We ran HSE06 on the (Ba_Hf + Ti_Hf) complex in monoclinic hafnium oxide (#14) (remark: the host may rearrange around Ba_Hf–Ti_Hf(0)) and found that its metastable acceptor ionization energy (0/-1) is 1.85 eV and its metastable (0/-1) CTL below the CBM is 3.84 eV.

When the (v_O + H_i) complex in hexagonal lanthanum oxide (#164) is calculated with HSE06 (remark: the atom fills the vacancy), the metastable (+2/+1) CTL above the VBM is 1.29 eV, the metastable (+2/+1) CTL below the CBM is 4.02 eV, the metastable (+1/0) CTL above the VBM is 4.90 eV, the metastable donor ionization energy (+1/0) is 0.41 eV, the metastable acceptor ionization energy (0/-1) is 4.79 eV and the metastable (0/-1) CTL below the CBM is 0.52 eV.